- W2MoS6, sheet: GFN1-xTB (tight binding) average electron effective mass 0.48 m_e
- Cs$_2$InCoF$_6$ (No. 225): GGA-PBEsol formation energy -2.25 eV atom⁻¹